Computed values

compound & space group & system & functional & computed band gap [eV] & experimental value \\
\hline
Co2As & I4/mmm & - & r2SCAN-L & 0.00 & - \\
trigonal KAg₃HgC₆N₆ & P312 & - & evGW0@r2SCAN & 5.13 & - \\
La2YIn3S6 & C2/m & - & optB88-vdW & 1.35 & - \\
orthorhombic GeSiCSn & I2₁2₁2₁ & - & hybrid DFT (HSE06) & 1.00 & - \\
CaFeSi2O6 & C2/c & spins ferromagnetic & hybrid DFT (HSE06) & 3.59 & - \\
monoclinic SRO & P2₁/m & - & hybrid DFT (HSE06) & 1.50 & SrRuO3 (phase not stated): band gap 0 eV (metallic, no gap) \\
tetragonal Pd₅Cu₄ & I4/mmm & +2% biaxial strain in the (100) plane, other dimensions held & hybrid DFT (HSE06) & 0.00 & - \\
orthorhombic Mg₂ZnTe₃ & Immm & - & OFR2 & 0.00 & - \\